Formula & Case & Method & Remark & Change in band position relative to the Fermi level in cation plane 1 on introducing the defect [eV] & Change in band position relative to the Fermi level in cation plane 2 on introducing the defect [eV] & Change in band position relative to the Fermi level in cation plane 3 on introducing the defect [eV] & Change in band position relative to the Fermi level in cation plane 4 on introducing the defect [eV] & Change in band position relative to the Fermi level in cation plane 5 on introducing the defect [eV] & Change in band position relative to the Fermi level in cation plane 6 on introducing the defect [eV] \\
\hline
a shorted capacitor of polar (Pca21) HfO2 (111) between Ru(0001) electrodes & 6 cation planes thick, hcp Ru strained to fit the film, abrupt single-domain model, polarization counted from cubic fluorite, polarized from bottom to top, with one O vacancy just under cation plane 3 from the bottom (by its place in the cubic fluorite), on a site that is threefold in the bulk, one per 45 Å², neutral cell, planes counted from the interface that the polarization points away from & r²SCAN+rVV10 & not checked against measurements & -0.13 & -0.34 & -0.36 & -0.31 & -0.16 & -0.03 \\
W/o-ZrO$_2$/W stack in short circuit ((001)-oriented Pca2_1 film, (110)-oriented metal) & 8 cation planes thick, bcc W strained to fit the film, abrupt single-domain model, polarization counted from cubic fluorite, polarized from bottom to top, with one O moved from the film's outermost layer into the electrode at the bottom interface, one per 80 Å², neutral cell, planes counted from the interface that the polarization points away from & r²SCAN+rVV10 & not checked against measurements & 0.10 & 0.03 & 0.02 & 0.01 & 0.01 & 0.01 \\
Mo/o-Hf$_{0.5}$Zr$_{0.5}$O$_2$/Mo stack in short circuit ((001)-oriented Pca2_1 film, (110)-oriented metal) & 8 cation planes, ordered alloy, bcc Mo strained to fit the film, single-domain abrupt model, P vs cubic fluorite, P↑ (bottom to top), one added H atom between cation planes 3 and 4 from the bottom, one per 79 Å², zero net charge, planes counted from the interface that P points away from & r²SCAN+rVV10 & not checked against measurements & -0.11 & -0.25 & -0.33 & -0.32 & -0.24 & -0.15 \\